When wurtzite CdSe in P6_3mc (+2% axial strain in the [1-100] direction) is calculated with r2SCAN, the lattice constant a is 4.398 Å, the lattice constant c is 7.048 Å, the density is 5.463 g/cm³, the mean distance to the nearest neighbour is 2.661 Å, the shortest distance from Cd to its first shell of neighbours is 2.661 Å and the longest distance from Cd to its first shell of neighbours is 2.669 Å. In experiments on unstrained CdSe (P63mc), the density is 5.74 g/cm³ (300 K). In experiments on unstrained CdSe (hexagonal, P63mc), a = 4.298, c = 7.015 Å.

When Zr4AuCu in Cmmm is calculated with r2SCAN, the density is 8.510 g/cm³, the mean distance to the nearest neighbour is 2.930 Å, the lattice constant a is 4.600 Å, the lattice constant b is 11.54 Å, the lattice constant c is 4.599 Å and the mean distance from the Au site to its 12 nearest neighbours is 3.038 Å.